Calculated properties

| Crystal | Space group | System | Functional | Remark | Result |
|---|---|---|---|---|---|
| (100) Cs₂TlVSe₄ surface | I-42m, no. 121 | film thickness 12.7 Å | HSE06 | - | CBM depth below vacuum 3.4 eV |
| Hf₅NbN₆ | R32, no. 155 | Nb_Hf⁰ (site 2 of 2), relative to the pure elements, supercell of 48 atoms | MACE-MPA-0 (machine-learned potential) | - | energy of formation 1.3 eV |
| Zr₆RuInSi | P-6, no. 174 | - | HSE06 | - | ΔH_f -0.5 eV atom⁻¹ |
| FrRbSb₃ | Fmmm, no. 69 | Si_Sb (site 1 of 2), 1 of 18 replaced | HISS | doubtful | total spin magnetic moment of the cell 1 Bohr magnetons |